DFT results

- Pca2₁ Hf0.25Zr0.75O2 with 12.5% Al on cation sites, compensated by vacancies on 3.12% of O sites, stress-free, one quasi-random Zr21Hf7Al4O62 cell, single domain, axis 1 the long one and 3 along the polarization as counted from fluorite: PBEsol (remark: not checked against measurements; a more distorted form of the stress-free polar phase is lower) piezoelectric constant d31 -4.2 pm/V, piezoelectric constant d32 -2.4 pm/V, piezoelectric constant d15 -3.3 pm/V, piezoelectric constant d24 7.7 pm/V
- Si/Ti co-substituted Pca2₁ ZrO2 (Si on 3.12% of cation sites, Ti on 3.12% of cation sites), stress-free, one quasi-random Zr30SiTiO64 cell, single domain, axis 1 the long one and 3 along the polarization as counted from fluorite: HSE06 (remark: not checked against measurements; the polar phase is strongly distorted) piezoelectric constant d31 -3.8 pm/V, piezoelectric constant d32 -3.0 pm/V, piezoelectric constant d15 -6.4 pm/V, piezoelectric constant d24 15.3 pm/V